First-principles data

At the r²SCAN+rVV10 level, a substrate-free Hf0.5Zr0.5O2 film with a thickness of 6 cation layers, cut parallel to the (010) plane of the polar Pca21 crystal (c as the polar axis, Hf layers alternating with Zr layers, each surface carrying 1 adsorbed H2O per 27 Å²) (remark: not checked against measurements; the bare film is only metastable; sensitive to the arrangement of H) shows a Δ(E_vac − E_VBM) relative to the bare film (bulk VBM, mean of the two faces) of -0.84 eV. At the r²SCAN + transition-state theory level, interstitial H in amorphous In-Ga-Mg oxide (In:Ga:Mg = 1:1:1) (mean over sites) (remark: a learned potential made the glass; not checked against measurements) shows a log10(k/s⁻¹) for the lowest-barrier proton transfer between O atoms at 100 °C, q = +1 of 4.7, a log10(k/s⁻¹) for the lowest-barrier proton transfer between O atoms at 250 °C, q = +1 of 7.1 and a log10(k/s⁻¹) for the lowest-barrier proton transfer between O atoms at 400 °C, q = +1 of 8.4. At the DFT (PBEsol) level, the band of the O-H stretch of hydrogen-bonded OH bonded to Si (one mode per cell) at the reacting site before the step O-H* + O-MoO2Cl* → (O)2MoO2* + HCl (earlier: MoO2Cl2 binds at O-H and loses Cl as HCl) on (OH + H)/Si(100)-(2×1) with one pair on every dimer and all pairs oriented alike along the row (computational cell 1.2 nm² in area) (remark: another conformer than in r2SCAN+rVV10) shows a bond length averaged over the stretching bonds of 0.995 Å. At the HSE06 ΔSCF on r²SCAN geometries level, a Ga atom (neighbours O at 1.90, 1.92, 1.93, 1.97 and 2.00 Å; nearest metal Zn at 2.96 Å; 3.78 Å from the defect) at an O vacancy (charge +2; the missing O was bonded to 2 Ga and 1 Zn; nearest metals Zn at 1.7 Å, Ga at 2.2 Å, Ga at 2.6 Å, Ga at 3.1 Å and Zn at 3.1 Å) in amorphous Ga-Zn oxide (Ga:Zn = 2:1) (remark: not checked against measurements; a learned potential made the glass; includes a lasting rearrangement of the glass; without the cell's charged background, about 0.2 eV higher per unit of positive charge) shows a Ga 2p core-level binding energy shift relative to the Ga average in the defect-free film of -0.18 eV. At the DFT (r2SCAN) level, a Ga atom (with a share of the trapped electrons; neighbours O at 1.89, 1.91 and 1.96 Å; nearest metal Ga at 2.50 Å; 1.57 Å from the defect) at an O vacancy (charge 0; the missing O was bonded to 3 Ga; nearest metals Ga at 1.6 Å, Ga at 1.6 Å, Ga at 2.9 Å, Zn at 3.7 Å and Ga at 3.7 Å) in non-crystalline Ga-Zn oxide of metal composition Ga:Zn = 5:1 (remark: not checked against measurements; a learned potential made the glass; with the core hole its sign may differ) shows an initial-state Ga 1s core-level shift (CLS) from the mean Ga binding energy in the defect-free film of -0.46 eV and a defect-induced initial-state shift in the Ga 1s binding energy of the same atom of -0.51 eV. According to hybrid DFT (HSE06), a Ge dangling bond (backed by two O and one Ge) with added OH near the interface of GeO2 on Ge(001) (model 2) (depth in a-GeO2 = 1.2 Å, relative to interface 1) (remark: one site in one model) has a net spin moment, q = 0 of 0.00 Bohr magnetons. According to r²SCAN + harmonic transition-state theory, an O vacancy near the interface of SiO2 on Si0.5Ge0.5(001) strained to Si (0.9 Å into the Si0.5Ge0.5 from interface 1, total charge 0, reaction: Si-Si + HF → Si-F + H-Si) (remark: one path at one site in one model; the reactants have a lower arrangement; only H's modes are counted, with one too many at the saddle; no tunnelling; not checked against measurements) has a forward-rate isotope ratio, H over D, at T = 125 °C of 1.9 and a forward-rate isotope ratio, H over D, at T = 400 °C of 1.4. According to HSE06-D3(BJ)//r²SCAN+rVV10 with a CCSD(T) cluster correction, the reaction O-SiH2(NEt2)* + NH3 → O-SiH(NH2)(NEt2)* + H2 (co-reactant's ligand exchange; following O-H* + SiH2(NEt2)2 → O-SiH2(NEt2)* + HNEt2; the grafted Si is bonded to one O of the surface) on α-cristobalite SiO2(101) surface with 4.9 single silanol groups/nm² (simulation box cross-sectional area: 1.63 nm2) (remark: not checked against measurements) has a reactant adsorption energy (negative if bound) of -0.69 eV, a ΔE_rxn (separated reactants → separated products) of -0.68 eV, a pre-desorption reaction energy E_rxn (vs. separated reactants) of -0.76 eV and an energy cost of releasing the product molecule from the surface into the gas phase of 0.08 eV. According to RPBE ΔSCF on r²SCAN+rVV10 geometries, a C atom (bonded to 3 C) of intact adsorbed Pt(MeCp)Me3 on uncovered, distorted (100) face of TaN in its cubic phase (surface coverage 0.65 nm⁻²) (remark: not checked against measurements; the thin slab distorts; the surface is metastable, as it has a lower form; partly dissociated, with a bond stretched by over 18%; the slab is probably too thin, so it may be 0.4 eV off) has a core-level C 1s binding-energy shift (relative to C bonded to 3 C and Pt in gaseous Pt(MeCp)Me3, after adding the adsorbate-free surface's work function) of -2.71 eV. At the transition-state theory on HSE06-D3(BJ)//r²SCAN+rVV10 with a CCSD(T) cluster correction level, the etch step (*N)3Si(NH2) + HCl(g) → (*N)2SiCl(NH2) + *NH (HCl breaking the Si-N back bond) on NH2/NH-terminated β-Si3N4(10-10) (4.5 NH2/nm², 4.5 NH/nm²) (simulation box with 1.32 nm² in-plane area) (remark: r2SCAN+rVV10 missed its lab check on barriers; a higher saddle may lie on the way; a proton is already shared or passed in the adsorbed state; the saddle covers only a later part of the step) shows a log10 of the elementary-step rate constant in s⁻¹ from the adsorbed state at T = 25 °C of -26.8, a log10 of the elementary-step rate constant in s⁻¹ from the adsorbed state at T = 250 °C of -9.9 and a log10 of the elementary-step rate constant in s⁻¹ from the adsorbed state at T = 600 °C of -0.9. According to DFT (PBEsol), an adsorbed W monomer on compressively strained Ag(111) (3%, biaxial) (remark: not checked against measurements) has an adatom migration barrier for hopping in the most favorable direction of 0.023 eV. According to ωB97M-V//ωB97X-D3(BJ), the gas-phase dissociative ionization e⁻ + TeCl(SMe) → TeCl + SMe⁺ (rearranged) + 2 e⁻ (remark: not checked against measurements) has a thermodynamic threshold energy at 0 K of 10.02 eV. At the optB88-vdW//rev-vdW-DF2 level, dissociation of adsorbed Al(C2H5)3I into adsorbed Al(C2H5)2I and C2H5 on the Al-terminated (110) surface of D0₂₃ ZrAl3 (remark: the same calculation in rev-vdW-DF2 missed its lab check; an earlier saddle may be higher; a reactant or product has no intact minimum) shows an activation energy from the adsorbed reactant of 0.41 eV. At the HSEsol level, Ca on Ga's site next to Sn on Ga's site in β-Ga2O3 (space group C2/m) (in its lowest form at each charge) (remark: not checked against measurements) shows a V_rel (q = 0) of 17.5 Å3, a dE_f/dε for biaxial strain in the (001) plane, tension positive, q = 0 of -312 meV/% and a strain coefficient of the formation energy for uniaxial stress along [100], tension positive, charge state q = 0 of -61 meV/%. At the harmonic transition-state theory on RPBE//rev-vdW-DF2 level, the reaction CNH* → NH* + C* on Al/Ru-terminated RuAl(110) shows a log10 of the rate constant of the forward reaction in s⁻¹ at 200 °C of -0.5, a log10 of the rate constant of the forward reaction in s⁻¹ at 300 °C of 1.7, a log10 of the rate constant of the forward reaction in s⁻¹ at 400 °C of 3.2 and a log10 of the backward rate constant in site⁻¹ s⁻¹ at 300 °C and unit coverages of -0.7. According to LAK on r²SCAN geometries, InGaZnO4 (R3m) with Pb on 6.25% of the In sites (7.7×10²⁰ cm⁻³) (crystal with Ga and Zn in separate layers, periodic array of neutral dopants, at the undoped r2SCAN lattice, no spin-orbit coupling) (remark: not checked against measurements; its carriers are neither clearly free nor bound) has a VBM shift upon doping, with host-core alignment of 0.004 eV, a retained spectral weight at the valence band maximum (VBM) of 100 %, a projection of the VBM state onto Pb of 0.0 % and a valence band edge spin splitting (minority minus majority) of 0.004 eV. According to RPBE on rescaled r²SCAN geometries, a free-standing [001] nanowire (d = 0.63 nm) of Al3Hf (space group I4/mmm) (D0₂₂ structure, 16 atoms per repeat, Al12Hf4) (remark: partly reconstructed from the ideal cut) has a largest local magnetic moment on any atom of 0.28 Bohr magnetons, a minimum local magnetic moment (negative if antiparallel to the largest) of 0.00 Bohr magnetons and a signed sum of atomic magnetic moments in the 16-atom cell of 1.01 Bohr magnetons. According to r²SCAN+rVV10, the etch step CF4(g) → CF3 (on 1 Rh) + F (on 3 Rh) (CF4 breaking its C-F bond) on Rh (111) surface, no adsorbates (periodic surface cell, 0.99 nm² in area) (remark: r2SCAN+rVV10's magnetism here may be an artefact) has a Bader charge of the reacting C atom at the transition state of 2.16 e and a Bader charge of the reacting F atom at the transition state of -0.64 e. At the r²SCAN-D4//ωB97X-D3(BJ) level, the gas-phase dissociation PMe2(SiMe3) → PMe(SiMe3) + CH3 (remark: not checked against measurements) shows a BDE(0 K) of 2.76 eV. At the r²SCAN on HSE06 geometries level, substitutional silver on the magnesium site in rock-salt MgO (charge +2, spin 1/2, about D4h symmetry, nucleus: O with 5 Mg at 2.11 to 2.13 Å and 1 Ag at 2.17 Å, 2.17 Å from the atom with the most spin, mean of 2 alike) (remark: in a test radical the isotropic part was over 25% off the all-electron value) shows a ¹⁷O isotropic hyperfine coupling constant of -63.9 MHz and a ¹⁷O dipolar hyperfine coupling T (A∥ = a_iso + 2T) of -39.1 MHz. According to LAK, La in place of Ta in the a-SiO2 stack between TaN(001) electrodes, with an added 4.0 O/nm² (interface 1, first electrode layer from the oxide, 5 nitrogen and 1 oxygen neighbours, N = 8.0×10¹³ cm⁻²) (remark: one site in one model; includes another atom's leaving its site) has a Bader charge on La of 2.01 e. According to optB88-vdW on rev-vdW-DF2 geometries, an ordered monolayer of the silanetriol C4H12O3Si (O-H* + R-Si(OH)3 → O-Si(OH)2R* + H2O, R = butyl) on hydroxylated monoclinic ZrO2 (-111) with a bridging OH coverage of 4.5 per nm² (remark: this kind of calculation missed its lab check; the silanes aren't cross-linked; at one density or more, includes a rearrangement of the surface; at one density or more, protons moved, so the layer isn't quite the equation's product) has a surface coverage giving the lowest energy per molecule, out of 2.25 and 4.51 of 2.25 molecules/nm². According to B2GP-PLYP-D3(BJ)//ωB97X-D3(BJ), the gas-phase dissociative electron attachment e⁻ + CoCp(NMe3) → CoCp⁻ + NMe3 (remark: not checked against measurements; a structure keeps a stray imaginary mode) has a thermodynamic threshold energy at 0 K of 0.74 eV. According to r²SCAN+rVV10, a lone Si ad-atom on Al(100) has a distance to the closest Al atom at the transition state for the easiest surface hop of 2.44 Å, an elevation above the unadsorbed surface's outermost atom at the activated state of the easiest hop of 1.84 Å and an unsigned Hirshfeld spin moment of the adatom in the transition state for the easiest hop of 0.00 Bohr magnetons. At the hybrid DFT (HSE06) level, substitutional lead on the copper site in Cu2O (space group Pn-3m) (remark: spin-orbit coupling matters here, and is left out) shows a (1+/0) charge transition level above the VBM of 1.35 eV and a (1+/0) charge transition level below the CBM of 0.68 eV. According to hybrid DFT (HSE06), a nitrogen–vacancy defect pair (N_Te–v_Te) in ZnTe (space group F-43m) (ground-state configuration in each charge state) (remark: not checked against measurements) has a lowest diagonal component of the elastic dipole tensor in its principal axes, for charge state +1 and a Fermi level at the valence band edge (positive if it swells the crystal) of -8.4 eV, an elastic dipole tensor, middle principal component, q = +1, EF at VBM, positive if the defect expands the lattice of -7.9 eV and a largest principal value of the elastic dipole tensor in charge state +1 with the Fermi level at the VBM (positive for lattice expansion) of -3.8 eV. According to LC-ωPBE-D3(BJ)/SMD//B3LYP-D4, the aqueous oxidation of the Si-Si bond of SiH(SiH3)(OH)-SiH3 (a cluster model of silicon) by H2O2 with NH3 (3 further explicit waters, etchant at 1 mol/L, its parts already together, multistep oxidation) (remark: this method missed its lab check) has a ΔG‡ at 25 °C (maximum rise in G from the reactants or any prior minimum) of 68.5 kJ/mol and a base-10 logarithm of the per-bond Eyring rate in s⁻¹ at 25 °C and a pre-associated etchant concentration of 1 mol L⁻¹ of 0.8. According to r²SCAN+rVV10, the etch step NF3(g) → 2 F (each on 1 Al) + NF (on 2 Al and 2 O), with the surface's Al-O formed, and Al-O parted (NF3 breaking its N-F bond) on amorphous Al2O3 (bare surface) (simulation box with 1.11 nm² in-plane area) (remark: one patch of a glass that a learned potential made; charges from the smooth valence density) has a Bader charge of the reacting O atom at the transition state of -1.61 e, a Bader charge of the reacting Al atom at the transition state of 2.48 e, a Bader charge of the reacting N atom at the transition state of 0.94 e and a Bader charge of the reacting F atom at the transition state of -0.47 e. At the DFT (PBEsol) level, the band of the bend of CH bonded to two C and three W (mixed with the C-C stretch of CH bonded to two C and two W; bend of CH bonded to two C and W; the 2nd highest in wavenumber of 3 such; one mode per cell) at the reacting site after the step RuCp2 → Ru(C5H5)* + C5H5* on W(110) (clean) (computational cell 1.1 nm² in area) (remark: such values missed their lab check in r2SCAN+rVV10; the product may have lower forms) shows a harmonic frequency of 913 cm-1. According to PBEsol on HSE06 geometries, N on O's site next to Zn on Sn's site in rutile SnO2 (space group P42/mnm) (charge 0, spin 1/2, about C1 symmetry, nucleus: Sn with 5 O at 2.02 to 2.11 Å and 1 N at 2.16 Å, 2.16 Å from the atom with the most spin) (remark: the isotropic part lacks core polarization) has a Fermi contact term of the ¹¹⁹Sn hyperfine interaction of 287 MHz and an A_dip(¹¹⁹Sn) (A∥ = A_iso + 2A_dip) of 6.96 MHz. At the DD-r²SCAN + one-dimensional multiphonon theory with HSE06 coupling level, substitutional ruthenium on the indium site in bixbyite In2O3 (space group Ia-3) (In site type: 6 × O at mean 2.18 Å, spin polarization 3 μB at q = +2 and 2 μB at q = +1) (remark: other routes probably dominate; depends on where the coupling is taken; such values missed their lab check badly, and real capture can be far faster) shows a direct multiphonon electron capture cross-section at room temperature, charge state +2 of 1.8e-17 cm². According to transition-state theory on r²SCAN+rVV10, one Ar atom in amorphous Sc2O3 network (remark: not checked against measurements; a learned potential made the glass; uncertain by an order of magnitude or more; a real film may be far more permeable; in some cells a lower path may be missing, or what the saddle joins is unconfirmed, or the top is approximate, as no saddle converged, or the gas only turns or shifts at the saddle) has a log₁₀[P/(mol m⁻¹ s⁻¹ Pa⁻¹)] for the dilute gas at 25 °C, 5-cell median of -96.7, a log₁₀[P/(mol m⁻¹ s⁻¹ Pa⁻¹)] for the dilute gas at 200 °C, 5-cell median of -66.3 and a log₁₀[P/(mol m⁻¹ s⁻¹ Pa⁻¹)] for the dilute gas at 400 °C, 5-cell median of -50.9.